First-principles data

crystal & space group & functional & result \\
\hline
indium tin telluride InSnTe2 & R-3m, rhombohedral & r2SCAN+rVV10 & plasma frequency along a 4.59 eV; plasma frequency along b 4.59 eV; plasma frequency along c 4.91 eV; highest plasma frequency of any direction 4.91 eV \\
sodium niobium oxide NaNb2O4 & Pbcm, orthorhombic & r2SCAN & plasma frequency along a 1.31 eV; plasma frequency along b 0.11 eV; plasma frequency along c 1.32 eV \\
rubidium tantalum oxide Rb2Ta15O32 & R-3, rhombohedral & r2SCAN & plasma frequency along a 0.47 eV; plasma frequency along b 0.47 eV; plasma frequency along c 0.05 eV \\
cesium hafnium selenide Cs2Hf3Se6 & C2/m, monoclinic & r2SCAN+rVV10 & plasma frequency along a 3.71 eV; plasma frequency along b 3.73 eV; plasma frequency along c 1.11 eV; highest plasma frequency of any direction 3.73 eV \\
NiAs-type TiS & - & r2SCAN+rVV10 & plasma frequency along a 3.38 eV; plasma frequency along b 3.38 eV; plasma frequency along c 3.11 eV; highest plasma frequency of any direction 3.38 eV \\
Pd-Zn-In compound PdZnIn & Pnma, orthorhombic & r2SCAN+rVV10 & plasma frequency along a 4.92 eV; plasma frequency along b 7.77 eV; plasma frequency along c 6.44 eV; highest plasma frequency of any direction 7.77 eV \\
Ir-Bi compound IrBi2 & Pnnm, orthorhombic & r2SCAN+rVV10 & plasma frequency along a 4.02 eV; plasma frequency along b 3.39 eV; plasma frequency along c 4.46 eV; highest plasma frequency of any direction 4.46 eV \\
1T-TiTe2 & - & r2SCAN+rVV10 & plasma frequency along a 3.07 eV; plasma frequency along b 3.07 eV; plasma frequency along c 1.87 eV; highest plasma frequency of any direction 3.07 eV \\